Calculated properties

## Al4 Cu1 Ti1 (space group I4/mmm, #139), (114)-oriented surface
PBEsol results
surface energy σ: 1.4 J/m^2

## Pd1 Se2 Tl2 (space group Cmc2_1, #36), (010)-oriented surface
r2SCAN+rVV10 results
surface energy σ: 0.4 J/m^2

## Ga6 Rh1 (space group Ccce, #68), (111)-oriented surface
r2SCAN results
surface energy σ: 0.7 J/m^2

## Co1 Re1 Tb1 (space group Cmcm, #63), (111)-oriented surface
r2SCAN results
surface energy σ: 2.0 J/m^2

## Hf2 N3 Sc1 (space group I4/mmm, #139), (110)-oriented surface
r2SCAN results
surface energy σ: 1.6 J/m^2

## MoRuGe (space group F-43m), (110) surface
r2SCAN results
surface energy σ: 2.4 J/m^2

## Ba1 Cd1 S2 (space group R-3m, #166), (11-23)-oriented surface
r2SCAN+rVV10 results
surface energy σ: 0.6 J/m^2

## Ag2 As3 Bi1 Ni2 O12 (space group I4_1/acd, #142), (110)-oriented surface
r2SCAN+U results
surface energy σ: 1.5 J/m^2

## aluminum phosphide (space group Iba2, #45), (510)-oriented surface
r2SCAN results
surface energy σ: 0.9 J/m^2

## Mg3Ti3O2N4 (space group P-3m1), (01-14) surface
r2SCAN results
surface energy σ: 1.3 J/m^2

## Be3 Te4 Zn1 (space group P-43m, #215), (110)-oriented surface
r2SCAN+rVV10 results
surface energy σ: 0.5 J/m^2

## SrSm2Se4 (space group I-42d), (211) surface
r2SCAN results
surface energy σ: 0.7 J/m^2

## Al1 Ga1 Na2 Sn4 (space group P2_1, #4), (201)-oriented surface
r2SCAN results
surface energy σ: 0.6 J/m^2

## O6 Pb1 Sn1 Ti2 (space group R3m, #160), (11-23)-oriented surface
r2SCAN results
surface energy σ: 0.8 J/m^2

## rutile SnO2 (space group P42/mnm), (100) surface
r2SCAN+rVV10 results
surface energy σ: 1.7 J/m^2

## As4 Hf3 (space group I-43d, #220), (100)-oriented surface
r2SCAN results
surface energy σ: 0.9 J/m^2

## BiSn3Te2 (space group P-3m1), (10-14) surface
r2SCAN+rVV10 results
surface energy σ: 0.4 J/m^2

## KGaSb4 (space group Pnma), (001) surface
r2SCAN+rVV10 results
remark: may be polar
surface energy σ: 0.6 J/m^2

## Ge1 H2 K2 (space group P-1, #2), (01-1)-oriented surface
r2SCAN results
surface energy σ: 0.1 J/m^2

## Ge5 Mg2 N8 (space group P2_1/m, #11), (110)-oriented surface
r2SCAN results
surface energy σ: 1.6 J/m^2

## Ir1 P1 Te1 (space group P2_13, #198), (110)-oriented surface
r2SCAN results
surface energy σ: 1.5 J/m^2

## Ag8 Ba1 (space group Imm2, #44), (010)-oriented surface
PBEsol results
surface energy σ: 0.8 J/m^2

## AgGeSbSe3 (space group Cc), (110) surface
r2SCAN results
surface energy σ: 0.3 J/m^2

## vanadium monoboride (space group I4_1/amd, #141), (114)-oriented surface
r2SCAN results
surface energy σ: 3.8 J/m^2

## CaCo2O4 (space group P2/m), (10-2) surface, no spin
r2SCAN+rVV10 results
surface energy σ: 1.9 J/m^2

## O20 Sb4 Si4 Sr1 Tl2 (space group Pc, #7), (021)-oriented surface
r2SCAN+rVV10 results
remark: perhaps lowered by a distortion
surface energy σ: 1.4 J/m^2

## As4 Cd1 Ge2 Zn1 (space group I-4, #82), (101)-oriented surface
r2SCAN results
surface energy σ: 0.6 J/m^2

## ZnBe31O32 (space group I-4m2), (100) surface
r2SCAN results
surface energy σ: 1.6 J/m^2

## Ru1 Sc1 Zr7 (space group R3, #146), (3-1-21)-oriented surface
r2SCAN results
surface energy σ: 1.8 J/m^2

## Cs1 F5 Xe1 (space group Pnma, #62), (102)-oriented surface
r2SCAN+rVV10 results
surface energy σ: 0.4 J/m^2

## TlScSe2 (space group P63/mmc), (0001) surface
r2SCAN results
surface energy σ: 0.2 J/m^2

## Al1 As1 Ge2 (space group Pmn2_1, #31), (010)-oriented surface
r2SCAN results
surface energy σ: 0.8 J/m^2